Calculated properties

Within HSE06 ΔSCF on r2SCAN+rVV10 geometries, a surface Hf atom (bonded to 6 O and Cl; 2.9 Å below the surface's top heavy atom; one of 3 alike) of chlorinated monoclinic HfO2(-111), with 2.3 terminal Cl and 6.9 bridging Cl per nm² (remark: its lab check passed, but had no case like this; less sure for a transition metal in a compound) is found to have a binding energy offset of the hafnium 4f7/2 photoemission peak from the substrate's own peak of 0.22 eV.